{"formula": "(100)-oriented orthorhombic Pt3Ti3Ge2Si surface", "sg": "Imm2, no. 44", "case": "4.2 Å film", "xc": "TM", "conduction band minimum below the vacuum level [eV]": 4.13}
{"formula": "LiSrAs", "sg": "Pnma", "case": "(010) surface, 4.5 Å film", "xc": "PBEsol+D3", "conduction band minimum below the vacuum level [eV]": 1.67}